V3Rh4Ge (space group P21) by r2SCAN meta-GGA -> closest V–V contact distance 2.52 Å, NN V–Ge separation 2.54 Å, NN Rh–Ge separation 2.56 Å
trigonal PuInSrCl₆ (space group P3̄1c) by r2SCAN+U -> NN Pu–Cl separation 2.74 Å, NN Sr–Cl separation 2.90 Å, NN In–Cl separation 3.21 Å
La4MnZn (space group C2/m) by r2SCAN meta-GGA -> closest Mn–Mn contact distance 2.59 Å, NN La–Zn separation 3.00 Å
tetragonal ordered Na₂Se₀.₅S₀.₅ (space group P4/mmm) by r2SCAN meta-GGA -> NN Na–S separation 2.85 Å, NN Na–Se separation 2.91 Å
orthorhombic Sn₃Ag₂Ba₃ (space group Cmcm) by r2SCAN meta-GGA -> closest Sn–Sn contact distance 2.81 Å, NN Ag–Sn separation 2.87 Å, NN Ba–Ag separation 3.56 Å, NN Ba–Sn separation 3.56 Å
orthorhombic Ce₂RbBr₇ (space group Cmmm) by r2SCAN+U -> NN Ce–Br separation 2.91 Å, NN Rb–Br separation 3.94 Å
triclinic SnAu₈Sb₂ (space group P1̄) by r2SCAN meta-GGA -> NN Au–Sb separation 2.72 Å, closest Au–Au contact distance 2.75 Å, NN Au–Sn separation 2.83 Å
Hf3Au (space group Pm-3n) by r2SCAN meta-GGA -> closest Hf–Hf contact distance 2.72 Å, NN Hf–Au separation 3.04 Å
K5PoO6 (space group C2/m) by r2SCAN meta-GGA -> NN Po–O separation 2.06 Å, NN K–O separation 2.64 Å
monoclinic AuLiI₄ (space group P2₁/c) by r2SCAN+rVV10 -> NN Au–I separation 2.65 Å, NN Li–I separation 2.95 Å
orthorhombic SnAl₂MgSr (space group Imm2) by r2SCAN meta-GGA -> closest Al–Al contact distance 2.71 Å, NN Al–Sn separation 2.71 Å, NN Mg–Al separation 2.76 Å, NN Sr–Sn separation 3.52 Å
monoclinic SnAu₄Ba (space group C2/m) by r2SCAN meta-GGA -> closest Au–Au contact distance 2.75 Å, NN Au–Sn separation 2.78 Å, NN Ba–Au separation 3.39 Å